First-principles data

When BaCNi (space group I4/mmm) is calculated with r²SCAN, the energy of formation is 0.22 eV/atom.
When CoNi2Zn2P2S2 (space group Amm2) is calculated with r²SCAN+rVV10, the energy of formation is -0.56 eV/atom.
We ran r²SCAN on Zn2ZrGeN4 (space group Cm) and found that its energy of formation is -0.70 eV/atom.
When GeRa2 (space group Fm-3m) is calculated with r²SCAN, the energy of formation is -0.45 eV/atom.
When Mg2O4Tc (space group Imm2) is calculated with r²SCAN, the energy of formation is -2.42 eV/atom.
We ran r²SCAN on LaTaReO6 (space group P-4n2) and found that its energy of formation is -2.75 eV/atom.
We ran r²SCAN on AuCuGe (space group Pmm2) and found that its energy of formation is 0.07 eV/atom.
We ran r²SCAN on Cr2InSnTi4 (space group P-4m2) and found that its energy of formation is -0.22 eV/atom.
When AgAu2P5Ti (space group Pm) is calculated with r²SCAN+rVV10, the energy of formation is -0.27 eV/atom.
When FeTaO4 (space group Pmc21) is calculated with r²SCAN, the energy of formation is -2.37 eV/atom.
We ran r²SCAN+rVV10 on Ag2CuO4Sb (space group P4122) and found that its energy of formation is -0.82 eV/atom.
We ran r²SCAN+rVV10 on Ga2O5Se (space group P1) and found that its energy of formation is -1.61 eV/atom.
We ran r²SCAN+rVV10 on Sn2Sb (space group R-3m) and found that its energy of formation is 0.02 eV/atom.
When As2FePdY (space group P3m1) is calculated with r²SCAN, the energy of formation is -0.77 eV/atom.
We ran r²SCAN on Cr7Ge (space group C2/m) and found that its energy of formation is 0.06 eV/atom.
We ran r²SCAN+rVV10 on Mo2P2Sb3 (space group Imm2) and found that its energy of formation is -0.28 eV/atom.
We ran r²SCAN on Al2N3NaZn (space group Pnnm) and found that its energy of formation is -0.95 eV/atom.
We ran r²SCAN+U+rVV10 on delafossite CuScO2 (space group R-3m) and found that its energy of formation is -2.67 eV/atom.
We ran r²SCAN+rVV10 on AlCrGeSe5 (space group P2/c) and found that its energy of formation is -0.69 eV/atom.
We ran r²SCAN on CsCl-type CsBr (space group Pm-3m) and found that its energy of formation is -2.03 eV/atom. Measurements on it find a formation enthalpy of -394.6 kJ/mol (298 K).
We ran r²SCAN on Mg2Al2O5 (space group C2/m) and found that its energy of formation is -3.14 eV/atom.
When Au7BiCr (space group C2/m) is calculated with r²SCAN, the energy of formation is -0.03 eV/atom.
We ran r²SCAN on Al4Fe15Ge4O32 (space group R3) and found that its energy of formation is -1.89 eV/atom.
When GeNbNi (space group Pnma) is calculated with r²SCAN, the energy of formation is -0.53 eV/atom.